Simulation summary

harmonic transition-state theory on r²SCAN+rVV10//rev-vdW-DF2 predicts that Al(CH3)2Cl* dissociation to Al(CH3)Cl* and CH3* on Al–Rh-terminated RhAl(110) with an adlayer of 15.8 Al atoms nm⁻² (slab area 1.01 × 10⁻¹⁴ cm² per cell) (remark: the same calculation in rev-vdW-DF2 missed its lab check on clean surfaces' barriers; the surface itself rearranges; may be too fast, as any rise to the separated fragments isn't counted) has a decadic logarithm of the forward rate coefficient in s⁻¹ at 200 °C of 11.7, a decadic logarithm of the forward rate coefficient in s⁻¹ at 300 °C of 11.9, a decadic logarithm of the forward rate coefficient in s⁻¹ at 400 °C of 12.0 and a log10 of the fraction of gas-phase collisions with the surface that lead to reaction at 300 °C of 0.0.
harmonic transition-state theory on optB88-vdW//rev-vdW-DF2 predicts that the reaction Al(EtCp)(CH3)* → Al(EtCp)* + CH3* on Al-terminated NiAl(100) (remark: the same calculation in rev-vdW-DF2 missed its lab check on barriers; an adsorbate's ring lies on the surface, and has nearly left its metal) has a decadic logarithm of the forward rate coefficient in s⁻¹ at 200 °C of 4.6, a decadic logarithm of the forward rate coefficient in s⁻¹ at 300 °C of 6.0, a decadic logarithm of the forward rate coefficient in s⁻¹ at 400 °C of 7.0 and a log10 of the reverse rate constant in s⁻¹ at 300 °C, per site at unit coverages of 3.1.
harmonic transition-state theory on r²SCAN+rVV10//rev-vdW-DF2 gives the reaction CH3CH(CH3)OH* → CH3CH(CH2)OH* + H* on Rh(111) precovered with 1.9 (MeCp) per nm² (1.57 nm² cell) (remark: the same calculation in rev-vdW-DF2 missed its lab check on clean surfaces' barriers; the slab's lower magnetic state isn't used; may be too fast, as any rise to the separated fragments isn't counted) a decadic logarithm of the forward rate coefficient in s⁻¹ at 200 °C of 6.8, a decadic logarithm of the forward rate coefficient in s⁻¹ at 300 °C of 7.8 and a decadic logarithm of the forward rate coefficient in s⁻¹ at 400 °C of 8.5.
harmonic transition-state theory on r²SCAN+rVV10//rev-vdW-DF2 predicts that HfNBr3* → HfBr3* + N* on the Hf/N-terminated HfN(100) surface (remark: the same calculation in rev-vdW-DF2 missed its lab check on barriers; no saddle, and the path may rise further) has a decadic logarithm of the forward rate coefficient in s⁻¹ at 200 °C of -20.2, a decadic logarithm of the forward rate coefficient in s⁻¹ at 300 °C of -14.5, a decadic logarithm of the forward rate coefficient in s⁻¹ at 400 °C of -10.5 and a log10 of the reverse rate constant in s⁻¹ at 300 °C, per site at unit coverages of 9.9.
harmonic transition-state theory on RPBE//rev-vdW-DF2 predicts that the reaction MoH2Cp2* + O* → MoH2(Cp)* + cyclo[CH(O)CHCHCHCH]* on Mo(321) precovered with 10.8 O per nm² (slab area 1.67 × 10⁻¹⁴ cm² per cell) (remark: an adsorbate's ring lies on the surface, and has nearly left its metal; an adsorbed state may be short-lived; it may split as it lands; the barrier may be far too high, as the path may not begin at the reactant's lowest pose; the layer rearranges into a higher form than its reference, and a lower one may exist; the barrier may be too low, as DFT didn't follow the whole path; DFT didn't follow the whole path; may be too fast, as any rise to the separated fragments isn't counted) has a 200 °C forward rate constant per site at unit coverages, log10(k/s⁻¹) of -14.9, a 300 °C forward rate constant per site at unit coverages, log10(k/s⁻¹) of -10.1 and a 400 °C forward rate constant per site at unit coverages, log10(k/s⁻¹) of -6.8.
harmonic transition-state theory on optB88-vdW//rev-vdW-DF2 gives O2* → 2 O* on Me-amd-precovered Ru(10-15) (2.4 Me-amd nm⁻²) (1.69 nm² cell, Me-amd: N,N'-dimethylacetamidinate) (remark: the same calculation in rev-vdW-DF2 missed its lab check on clean surfaces' barriers; an adsorbed state may be short-lived; it may split as it lands) a decadic logarithm of the forward rate coefficient in s⁻¹ at 200 °C of 13.0, a decadic logarithm of the forward rate coefficient in s⁻¹ at 300 °C of 13.1 and a decadic logarithm of the forward rate coefficient in s⁻¹ at 400 °C of 13.1.
harmonic transition-state theory on optB88-vdW//rev-vdW-DF2 gives Si3H8* → SiH3SiH2* + SiH3* on Cl-precovered, Si-terminated CoSi2(111) (9.0 Cl/nm²) (slab area 1.12 × 10⁻¹⁴ cm² per cell) (remark: the same calculation in rev-vdW-DF2 missed its lab check on clean surfaces' barriers; the surface itself rearranges; may include a further rebuilding of the surface; only an estimate, as no saddle converged) a decadic logarithm of the forward rate coefficient in s⁻¹ at 200 °C of -14.7, a decadic logarithm of the forward rate coefficient in s⁻¹ at 300 °C of -9.8, a decadic logarithm of the forward rate coefficient in s⁻¹ at 400 °C of -6.2 and a base-10 logarithm of the reaction probability per incident gas molecule at 300 °C, if not blocked by the layer of -21.8.
harmonic transition-state theory on r²SCAN+rVV10//rev-vdW-DF2 gives the reaction RuCl2(CO)3* → RuCl(CO)3* + Cl* on Ru/Si-terminated CsCl-type RuSi(110) precovered with 6.2 CH3 per nm² (0.97 nm² cell) (remark: the same calculation in rev-vdW-DF2 missed its lab check on clean surfaces' barriers; the surface itself rearranges; the layer rearranges into a higher form than its reference, and a lower one may exist; an adsorbed state may be short-lived; the barrier may be too high, as the path starts above the reactants' lowest state; the saddle has no imaginary mode on a rigid slab; may be too fast, as any rise to the separated fragments isn't counted) a decadic logarithm of the forward rate coefficient in s⁻¹ at 200 °C of 6.7, a decadic logarithm of the forward rate coefficient in s⁻¹ at 300 °C of 7.8 and a decadic logarithm of the forward rate coefficient in s⁻¹ at 400 °C of 8.5.
harmonic transition-state theory on rev-vdW-DF2 predicts that CH3C(N)NC* dissociation to CH2C(N)NC* + H* on the RuAl(110) surface exposing both Al and Ru (remark: this method missed its lab check on barriers) has a decadic logarithm of the forward rate coefficient in s⁻¹ at 200 °C of 2.7, a decadic logarithm of the forward rate coefficient in s⁻¹ at 300 °C of 4.4, a decadic logarithm of the forward rate coefficient in s⁻¹ at 400 °C of 5.5 and a log10 of the reverse rate constant in s⁻¹ at 300 °C, per site at unit coverages of 5.8.
harmonic transition-state theory on RPBE//rev-vdW-DF2 predicts that MoO2Br2* → MoOBr2* + O* on tetragonal MoSi2(112), Si-terminated, 6.5 CH3 nm⁻² precoverage (slab area 1.24 × 10⁻¹⁴ cm² per cell) (remark: the surface itself rearranges; the layer rearranges into a higher form than its reference, and a lower one may exist; it may split as it lands; the layer has a lower arrangement that the search missed; the saddle has no imaginary mode on a rigid slab; may include a further rebuilding of the surface; may be too fast, as any rise to the separated fragments isn't counted; the reactant is unbound in this method, so this means little) has a decadic logarithm of the forward rate coefficient in s⁻¹ at 200 °C of 8.5, a decadic logarithm of the forward rate coefficient in s⁻¹ at 300 °C of 9.2 and a decadic logarithm of the forward rate coefficient in s⁻¹ at 400 °C of 9.7.
harmonic transition-state theory on RPBE//rev-vdW-DF2 predicts that the reaction Mo(HCl)(NH)* → Mo(NH)* + HCl* on Mo/N-terminated β-Mo2N(001) has a decadic logarithm of the forward rate coefficient in s⁻¹ at 200 °C of 8.1, a decadic logarithm of the forward rate coefficient in s⁻¹ at 300 °C of 8.8 and a decadic logarithm of the forward rate coefficient in s⁻¹ at 400 °C of 9.4.
harmonic transition-state theory on RPBE//rev-vdW-DF2 gives the reaction SiH3N(CH3)2* → SiH2N(CH3)2* + H* on Si-terminated TaSi2(10-12) precovered with 7.9 CH3O per nm² (1.53 nm² cell) (remark: the surface itself rearranges; the layer rearranges into a lower form than its reference; an adsorbed state may be short-lived; it may split as it lands; the layer has a lower arrangement that the search missed; counts from the reactant's rearranged layer; the top may be too high, as its layer is in a higher form than the reactant's; the search may have missed a lower arrangement of the layer; may include a further rebuilding of the surface; may be too fast, as any rise to the separated fragments isn't counted; the reactant is unbound in this method, so this means little) a decadic logarithm of the forward rate coefficient in s⁻¹ at 200 °C of -19.8, a decadic logarithm of the forward rate coefficient in s⁻¹ at 300 °C of -14.8 and a decadic logarithm of the forward rate coefficient in s⁻¹ at 400 °C of -11.2.
harmonic transition-state theory on rev-vdW-DF2 gives the reaction Ir(MeCp)(chd)* → Ir(cyclo[CH2CHCHCHCHCH])(MeCp)* + H* on Ir(211) precovered with 7.7 O per nm² (1.82 nm² cell, chd: 1,3-cyclohexadiene) (remark: this method missed its lab check on clean surfaces' barriers; an adsorbate's ring lies on the surface, and has nearly left its metal; an adsorbed state may be short-lived; the barrier may be far too high, as the path may not begin at the reactant's lowest pose; may be too fast, as any rise to the separated fragments isn't counted) a decadic logarithm of the forward rate coefficient in s⁻¹ at 200 °C of 1.4, a decadic logarithm of the forward rate coefficient in s⁻¹ at 300 °C of 3.2 and a decadic logarithm of the forward rate coefficient in s⁻¹ at 400 °C of 4.5.
harmonic transition-state theory on optB88-vdW//rev-vdW-DF2 predicts that dissociation of adsorbed SiH2Cl2 into SiHCl2* and H* on Si-terminated NbSi2(10-12) bearing 7.8 CH3O per nm² (slab area 1.53 × 10⁻¹⁴ cm² per cell) (remark: the same calculation in rev-vdW-DF2 missed its lab check on clean surfaces' barriers; the surface itself rearranges; an adsorbed state may be short-lived; it may split as it lands; the saddle has no imaginary mode on a rigid slab; the layer rearranges into a higher form than its reference, and a lower one may exist) has a decadic logarithm of the forward rate coefficient in s⁻¹ at 200 °C of -5.7, a decadic logarithm of the forward rate coefficient in s⁻¹ at 300 °C of -2.9 and a decadic logarithm of the forward rate coefficient in s⁻¹ at 400 °C of -1.0.
harmonic transition-state theory on rev-vdW-DF2 gives the reaction H2* → 2 H* on Si-terminated Mo3Si(110) precovered with 17.7 H per nm² (slab area 1.35 × 10⁻¹⁴ cm² per cell) (remark: this method missed its lab check on clean surfaces' barriers; an adsorbed state may be short-lived; the layer rearranges into a higher form than its reference, and a lower one may exist; the search may have missed a lower arrangement of the layer) a decadic logarithm of the forward rate coefficient in s⁻¹ at 200 °C of 8.0, a decadic logarithm of the forward rate coefficient in s⁻¹ at 300 °C of 8.8 and a decadic logarithm of the forward rate coefficient in s⁻¹ at 400 °C of 9.5.
harmonic transition-state theory on optB88-vdW//rev-vdW-DF2 gives ZrBr* dissociation into Zr* and Br* on the Si-terminated ZrSi2 (021) slab, axes labelled so that c < a < b (remark: the same calculation in rev-vdW-DF2 missed its lab check on barriers) a decadic logarithm of the forward rate coefficient in s⁻¹ at 200 °C of -0.1, a decadic logarithm of the forward rate coefficient in s⁻¹ at 300 °C of 2.1, a decadic logarithm of the forward rate coefficient in s⁻¹ at 400 °C of 3.6 and a log10 of the reverse rate constant in s⁻¹ at 300 °C, per site at unit coverages of 8.1.
harmonic transition-state theory on rev-vdW-DF2 gives the splitting of surface-bound CH3F into surface-bound CH3 and one fluorine adatom on the silicon/titanium-terminated (131) face of C54 TiSi2 (a-axis shortest, c-axis longest) (remark: this method missed its lab check on barriers; a structure isn't fully relaxed) a decadic logarithm of the forward rate coefficient in s⁻¹ at 200 °C of 9.4, a decadic logarithm of the forward rate coefficient in s⁻¹ at 300 °C of 10.2, a decadic logarithm of the forward rate coefficient in s⁻¹ at 400 °C of 10.8, a log10 of the reverse rate constant in s⁻¹ at 300 °C, per site at unit coverages of -8.8 and a log10 of the fraction of gas-phase collisions with the surface that lead to reaction at 300 °C of 0.0.
harmonic transition-state theory on RPBE//rev-vdW-DF2 predicts that the reaction SiHCl3* → SiHCl2* + Cl* on Si-terminated PtSi(011) (axes b < a < c) precovered with 3.8 CH3 per nm² (1.58 nm² cell) (remark: the saddle is mainly another motion than the bond's breaking; the reactant is unbound in this method, so this means little) has a decadic logarithm of the forward rate coefficient in s⁻¹ at 200 °C of 3.9, a decadic logarithm of the forward rate coefficient in s⁻¹ at 300 °C of 5.3 and a decadic logarithm of the forward rate coefficient in s⁻¹ at 400 °C of 6.3.
harmonic transition-state theory on rev-vdW-DF2 predicts that the reaction Al(iPr-amd)(CH3)2* → Al(CH3)2* + iPr-amd* on Co(0001) (iPr-amd: N,N'-diisopropylacetamidinate) (remark: this method missed its lab check on barriers; the barrier may be far too high, as the path may not begin at the reactant's lowest pose; only an estimate, as no saddle converged) has a decadic logarithm of the forward rate coefficient in s⁻¹ at 200 °C of -0.4, a decadic logarithm of the forward rate coefficient in s⁻¹ at 300 °C of 1.4, a decadic logarithm of the forward rate coefficient in s⁻¹ at 400 °C of 2.7, a log10 of the reverse rate constant in s⁻¹ at 300 °C, per site at unit coverages of 0.6 and a log10 of the fraction of gas-phase collisions with the surface that lead to reaction at 300 °C of -7.9.
harmonic transition-state theory on rev-vdW-DF2 gives dissociation of adsorbed AlI3 into AlI2* and I* on Al-terminated Al3Ti(110) bearing 3.6 CH3CH(CH3)O per nm² (slab area 1.4 × 10⁻¹⁴ cm² per cell) (remark: this method missed its lab check on clean surfaces' barriers; the layer rearranges into a higher form than its reference, and a lower one may exist; an adsorbed state may be short-lived; it may split as it lands; the saddle has no imaginary mode on a rigid slab; may be too fast, as any rise to the separated fragments isn't counted) a decadic logarithm of the forward rate coefficient in s⁻¹ at 200 °C of 11.5, a decadic logarithm of the forward rate coefficient in s⁻¹ at 300 °C of 11.5 and a decadic logarithm of the forward rate coefficient in s⁻¹ at 400 °C of 11.5.
harmonic transition-state theory on RPBE//rev-vdW-DF2 gives elementary dissociation Al(CH3CH(CH2)CH3)2* → Al(CH3CH(CH2)CH3)* + CH3CH(CH2)CH3* on Ni2Al3(10-11) terminated by Al (remark: the saddle has no imaginary mode on a rigid slab) a decadic logarithm of the forward rate coefficient in s⁻¹ at 200 °C of 12.4, a decadic logarithm of the forward rate coefficient in s⁻¹ at 300 °C of 12.4, a decadic logarithm of the forward rate coefficient in s⁻¹ at 400 °C of 12.4 and a log10 of the reverse rate constant in s⁻¹ at 300 °C, per site at unit coverages of 5.1.
harmonic transition-state theory on RPBE//rev-vdW-DF2 predicts that the reaction Al(N(CH3)2)(Cp)* → Al(Cp)* + N(CH3)2* on Al-terminated D023-ZrAl3(110) has a decadic logarithm of the forward rate coefficient in s⁻¹ at 200 °C of 7.0, a decadic logarithm of the forward rate coefficient in s⁻¹ at 300 °C of 8.2, a decadic logarithm of the forward rate coefficient in s⁻¹ at 400 °C of 9.0 and a log10 of the reverse rate constant in s⁻¹ at 300 °C, per site at unit coverages of 4.5.
harmonic transition-state theory on RPBE//rev-vdW-DF2 predicts that the reaction SiH3N(CH3)2* → SiH2N(CH3)2* + H* on Ni-terminated δ-Ni2Si(100) (axes b < a < c) precovered with 2.9 PF3 per nm² (1.05 nm² cell) (remark: the layer rearranges into a higher form than its reference, and a lower one may exist; an adsorbed state may be short-lived; it may split as it lands; may be too fast, as any rise to the separated fragments isn't counted) has a decadic logarithm of the forward rate coefficient in s⁻¹ at 200 °C of 13.0, a decadic logarithm of the forward rate coefficient in s⁻¹ at 300 °C of 13.1 and a decadic logarithm of the forward rate coefficient in s⁻¹ at 400 °C of 13.1.
harmonic transition-state theory on optB88-vdW//rev-vdW-DF2 gives the CF3C(O)CC(CF3)O elimination step Cu(CF3C(O)CC(CF3)O)* ⟶ Cu* + CF3C(O)CC(CF3)O* on an η2-CuAl(001) slab with mixed Al/Cu termination (lattice axes b < c < a) (remark: the same calculation in rev-vdW-DF2 missed its lab check on barriers; an earlier saddle may be higher) a decadic logarithm of the forward rate coefficient in s⁻¹ at 200 °C of 10.1, a decadic logarithm of the forward rate coefficient in s⁻¹ at 300 °C of 10.5, a decadic logarithm of the forward rate coefficient in s⁻¹ at 400 °C of 10.8 and a log10 of the reverse rate constant in s⁻¹ at 300 °C, per site at unit coverages of 8.6.